Computed values

Q: What does HSE06 give for a Co atom occupying a Hf lattice site (Co_Hf) in monoclinic hafnium oxide [P2_1/c] (net spin moment: 3 μB for charge +2, 2 μB for charge +1, metastable defect configuration for charge +1) (remark: the same atoms are lower as another defect; the spin is unsure; such values missed their lab check)?
A: The effective harmonic phonon energy of the q = +2 potential energy curve in the +2/+1 configuration coordinate diagram is 23 meV, the Franck–Condon relaxation energy in charge state +1 after a vertical transition from charge state +2 is 0.97 eV, the SHR in charge state +1, from the geometry of charge state +2 is 33, the effective harmonic phonon energy of the q = +1 potential energy curve in the +2/+1 configuration coordinate diagram is 23 meV and the full width at half maximum of the emission band at 0 K for electron capture at charge +2 is 0.45 eV.

Task: estimate the r²SCAN result for a Pd atom occupying a Si lattice site (Pd_Si) in quartz (silica) [P3_221] (total magnetic moment 1 μB for q = +1 and 2 μB for q = 0) (remark: the spin is unsure; a lower state was found; such values missed their lab check).
Answer: effective harmonic phonon energy of the q = +1 potential energy curve in the +1/0 configuration coordinate diagram 19 meV, Franck–Condon relaxation energy in charge state 0 after a vertical transition from charge state +1 1.03 eV, SHR in charge state 0, from the geometry of charge state +1 30, effective harmonic phonon energy of the q = 0 potential energy curve in the +1/0 configuration coordinate diagram 26 meV and full width at half maximum of the emission band at 0 K for electron capture at charge +1 0.57 eV

Task: estimate the HISS result for Tl on a lattice site (Tl_Si) in silicon (total magnetic moment 1 μB for q = 0 and 0 μB for q = -1) (remark: such values missed their lab check).
Answer: effective harmonic phonon energy of the q = 0 potential energy curve in the 0/-1 configuration coordinate diagram 17 meV, Franck–Condon relaxation energy in charge state -1 after a vertical transition from charge state 0 0.20 eV, SHR in charge state -1, from the geometry of charge state 0 9.0, effective harmonic phonon energy of the q = -1 potential energy curve in the 0/-1 configuration coordinate diagram 22 meV and full width at half maximum of the emission band at 0 K for electron capture at charge 0 0.15 eV

Q: What does r²SCAN give for a S atom occupying an O lattice site (S_O) in c-indium oxide (net spin moment: 0 μB for charge +4, 1 μB for charge +3, metastable defect configuration for charge +4) (remark: the same atoms are lower as another defect; one charge is never the lowest (negative U); one vibration describes it poorly; one charge would lose its carrier to a band; such values missed their lab check)?
A: The effective harmonic phonon energy of the q = +4 potential energy curve in the +4/+3 configuration coordinate diagram is 42 meV and the effective harmonic phonon energy of the q = +3 potential energy curve in the +4/+3 configuration coordinate diagram is 23 meV.

Q: What does HISS give for Ga on Al's site in alpha-Al2O3 [R-3c] (net spin 1 μB at charge +1 and 0 μB at charge 0) (remark: such values missed their lab check)?
A: The effective harmonic phonon energy of the q = +1 potential energy curve in the +1/0 configuration coordinate diagram is 49 meV, the Franck–Condon relaxation energy in charge state 0 after a vertical transition from charge state +1 is 1.79 eV, the SHR in charge state 0, from the geometry of charge state +1 is 29, the effective harmonic phonon energy of the q = 0 potential energy curve in the +1/0 configuration coordinate diagram is 56 meV and the full width at half maximum of the emission band at 0 K for electron capture at charge +1 is 0.80 eV.

Q: What does r²SCAN give for a Ge atom occupying a N lattice site (Ge_N) in β-silicon nitride [P6_3/m] (3-fold Si-coordinated N site, mean distance 1.73 Å, total magnetic moment 1 μB for q = +2 and 0 μB for q = +1) (remark: one charge is never the lowest (negative U); one charge would lose its carrier to a band; such values missed their lab check)?
A: The effective harmonic phonon energy of the q = +2 potential energy curve in the +2/+1 configuration coordinate diagram is 50 meV, the Franck–Condon relaxation energy in charge state +1 after a vertical transition from charge state +2 is 0.78 eV, the SHR in charge state +1, from the geometry of charge state +2 is 11, the effective harmonic phonon energy of the q = +1 potential energy curve in the +2/+1 configuration coordinate diagram is 60 meV and the full width at half maximum of the emission band at 0 K for electron capture at charge +2 is 0.59 eV.

Q: What does HSE06 give for a zinc–oxygen divacancy (v_Zn–v_O) in IGZO [P2/m] (cation-ordered structure, O site coordinated by 2 Ga + 2 Zn, average distance 1.99 Å, total magnetic moment 0 μB for q = +2 and 1 μB for q = +1, metastable configuration for q = +2) (remark: may be a broken-symmetry spin state; one charge is never the lowest (negative U); such values missed their lab check)?
A: The effective harmonic phonon energy of the q = +2 potential energy curve in the +2/+1 configuration coordinate diagram is 23 meV, the Franck–Condon relaxation energy in charge state +1 after a vertical transition from charge state +2 is 1.13 eV, the SHR in charge state +1, from the geometry of charge state +2 is 36, the effective harmonic phonon energy of the q = +1 potential energy curve in the +2/+1 configuration coordinate diagram is 27 meV and the full width at half maximum of the emission band at 0 K for electron capture at charge +2 is 0.38 eV.

Task: estimate the r²SCAN result for a missing Zr atom (v_Zr) in monoclinic zirconia (net spin moment: 0 μB for charge -2, 1 μB for charge -3, metastable defect configuration for charge -2) (remark: one charge is never the lowest (negative U); one vibration describes it poorly; such values missed their lab check).
Answer: effective harmonic phonon energy of the q = -2 potential energy curve in the -2/-3 configuration coordinate diagram 46 meV and effective harmonic phonon energy of the q = -3 potential energy curve in the -2/-3 configuration coordinate diagram 30 meV

Q: What does HISS give for Li on Ga's site in wurtzite GaN [P63mc] (net spin 3 μB at charge +1 and 2 μB at charge 0) (remark: the same atoms are lower as another defect; the spin is unsure; such values missed their lab check)?
A: The effective harmonic phonon energy of the q = +1 potential energy curve in the +1/0 configuration coordinate diagram is 36 meV, the Franck–Condon relaxation energy in charge state 0 after a vertical transition from charge state +1 is 0.83 eV, the SHR in charge state 0, from the geometry of charge state +1 is 18, the effective harmonic phonon energy of the q = 0 potential energy curve in the +1/0 configuration coordinate diagram is 42 meV and the full width at half maximum of the emission band at 0 K for electron capture at charge +1 is 0.45 eV.